Simulation summary

At the MACE-MPA-0 (machine-learned potential) level, Mg2CdZnO4 (space group I-42m) shows a C44 of 55.49 GPa, a ν_VRH of 0.344, a longitudinal acoustic velocity (polycrystalline average) of 5.726 km/s, a transverse sound velocity vt of the polycrystalline aggregate of 2.792 km/s and a Debye characteristic temperature from elastic data of 394.2 K. According to MACE-MPA-0 (machine-learned potential), AgZn2Ga (space group R3m) has a C44 of 13.96 GPa and a ν_VRH of 0.404. According to SevenNet-l3i5+D3(BJ) (machine-learned potential), AgHg3SbO6 (space group R-3c) has a C44 of 20.01 GPa, a ν_VRH of 0.323, a longitudinal acoustic velocity (polycrystalline average) of 3.016 km/s, a transverse sound velocity vt of the polycrystalline aggregate of 1.542 km/s and a Debye characteristic temperature from elastic data of 206.4 K. At the SevenNet-0 (machine-learned potential) level, Ta5CN4 (space group P-6m2) shows a C44 of 115.2 GPa and a ν_VRH of 0.306. According to PET-OMAD-S (machine-learned potential), Y8Al (space group I4/mmm) has a C44 of 35.06 GPa, a ν_VRH of 0.246, a longitudinal acoustic velocity (polycrystalline average) of 3.970 km/s, a transverse sound velocity vt of the polycrystalline aggregate of 2.305 km/s and a Debye characteristic temperature from elastic data of 248.2 K. At the MACE-MPA-0 (machine-learned potential) level, AgCuAl2Te4 (space group I-42m) shows a C44 of 22.15 GPa, a ν_VRH of 0.326, a longitudinal acoustic velocity (polycrystalline average) of 3.595 km/s, a transverse sound velocity vt of the polycrystalline aggregate of 1.826 km/s and a Debye characteristic temperature from elastic data of 196.4 K. At the MACE-MPA-0 (machine-learned potential) level, SrAuP (space group P-6m2) shows a C44 of 29.30 GPa, a ν_VRH of 0.279, a longitudinal acoustic velocity (polycrystalline average) of 3.801 km/s, a transverse sound velocity vt of the polycrystalline aggregate of 2.105 km/s and a Debye characteristic temperature from elastic data of 244.0 K. According to PET-OMat-S (machine-learned potential), Zr6BSb2 (space group P-62m) has a C44 of 77.10 GPa, a highest Gamma-point phonon wavenumber of the calculated cell of 479.8 cm-1, a ν_VRH of 0.265, a longitudinal acoustic velocity (polycrystalline average) of 5.294 km/s, a transverse sound velocity vt of the polycrystalline aggregate of 2.992 km/s and a Debye characteristic temperature from elastic data of 360.8 K. At the PET-MAD-S 1.6 (machine-learned potential) level, In6Al7 (space group R-3m) shows a C44 of 7.13 GPa, a ν_VRH of 0.417, a longitudinal acoustic velocity (polycrystalline average) of 3.599 km/s, a transverse sound velocity vt of the polycrystalline aggregate of 1.358 km/s and a Debye characteristic temperature from elastic data of 167.2 K. At the PET-MAD-S 1.6+D3(BJ) (machine-learned potential) level, Mg2Al2S3Te2 (space group P-3m1) shows a C44 of 11.95 GPa and a ν_VRH of 0.265. According to DFT (PBEsol), CdHg4Se4Te (space group I-4m2) has a C44 of 20.21 GPa, a ν_VRH of 0.372, a longitudinal acoustic velocity (polycrystalline average) of 3.005 km/s, a transverse sound velocity vt of the polycrystalline aggregate of 1.358 km/s and a Debye characteristic temperature from elastic data of 146.9 K. According to PET-OMat-S (machine-learned potential), ScVAu4 (space group P4/mmm) has a C44 of 63.72 GPa and a ν_VRH of 0.328. According to PET-MAD-S 1.6+D3(BJ) (machine-learned potential), TiP2S6 (space group R3) has a C44 of 7.20 GPa and a ν_VRH of 0.225. According to PET-OMAD-S (machine-learned potential), Pt4PdCu4 (space group I4/mmm) has a C44 of 87.66 GPa, a ν_VRH of 0.365, a longitudinal acoustic velocity (polycrystalline average) of 4.322 km/s, a transverse sound velocity vt of the polycrystalline aggregate of 1.994 km/s and a Debye characteristic temperature from elastic data of 281.1 K. According to EAM (force field), CoNiCu4 (space group P3m1) has a C44 of 48.81 GPa, a ν_VRH of 0.316, a longitudinal acoustic velocity (polycrystalline average) of 4.946 km/s, a transverse sound velocity vt of the polycrystalline aggregate of 2.564 km/s and a Debye characteristic temperature from elastic data of 377.9 K. According to EAM (force field), Pd5Ag4 (space group I4/mmm) has a C44 of 59.18 GPa, a ν_VRH of 0.377, a longitudinal acoustic velocity (polycrystalline average) of 4.176 km/s, a transverse sound velocity vt of the polycrystalline aggregate of 1.856 km/s and a Debye characteristic temperature from elastic data of 249.4 K.